Co(0001) (clean surface), surface Co atom (bonded to 9 Co, and to O of the adsorbate; 0.3 Å above the adsorbate-free surface's top heavy atom) beside intact adsorbed N2O, coverage 1.19 per nm²
functional: RPBE ΔSCF on r²SCAN+rVV10 geometries
remark: its calibration, in a metal, may not carry over; at best metastable, as a reacted form is lower; about the mean of a spin-split line
binding energy of the Co 2p3/2 photoemission line (zero at the Fermi level, calibrated using one measured line): 778.23 eV

bare CoSi2(111), ending in a Si-Co-Si trilayer, surface Co atom (bonded to 7 Si, and to In of the adsorbate; 0.6 Å below the adsorbate-free surface's top heavy atom) beside intact adsorbed InMe3, coverage 0.91 per nm²
functional: r²SCAN ΔSCF on r²SCAN+rVV10 geometries
remark: its lab check passed, but had no case like this; its calibration, in a metal, may not carry over; at best metastable, as a reacted form is lower
binding energy of the Co 2p3/2 photoemission line (zero at the Fermi level, calibrated using one measured line): 778.30 eV

uncovered, distorted (100) face of TaN in its cubic phase, Co atom (bonded to 4 C, and to N and 2 Ta of the surface) of intact adsorbed CoCp2, coverage 0.65 per nm²
functional: r²SCAN ΔSCF on r²SCAN+rVV10 geometries
remark: its lab check passed, but had no case like this; the thin slab distorts; the surface is metastable, as it has a lower form; partly dissociated, with a bond stretched by over 18%; the slab is probably too thin, so it may be 0.4 eV off; its calibration, in a metal, may not carry over; less sure for a transition metal in a compound
binding energy of the Co 2p3/2 photoemission line (zero at the Fermi level, calibrated using one measured line): 777.98 eV

OH-terminated m-HfO2(-111) (terminal OH: 2.3 nm⁻², bridging OH: 2.3 nm⁻²), Co atom (in C5H5Co; bonded to 5 C, and to 2 O of the surface) of the adsorbed product of the step O-H* + CoCp2 → O-Co(C5H5)* + CpH, coverage 0.76 per nm²
functional: r²SCAN ΔSCF on r²SCAN+rVV10 geometries
remark: its lab check passed, but had no case like this; its calibration, in a metal, may not carry over; the product may have lower forms; less sure, as electrons probably drifted into a level that the hole pulls down; about the mean of a spin-split line; less sure for a transition metal in a compound
BE(Co 2p3/2) relative to E_vac of the surface prior to adsorption (single-line experimental calibration): 784.77 eV